monoclinic HfO2 [P21/c], Al on Hf's site next to Zr on Hf's site, charge 0, spin 1/2, about C1 symmetry, nucleus: Hf with 7 O at 2.02 to 2.29 Å, 2.29 Å from the atom with the most spin by DD-PBE0 on HSE06 geometries (remark: a lower, rearranged state exists; the isotropic part lacks core polarization) => isotropic hyperfine coupling constant of ¹⁷⁷Hf -14.9 MHz, dipolar ¹⁷⁷Hf hyperfine coupling constant T (A∥ = a_iso + 2T) -0.78 MHz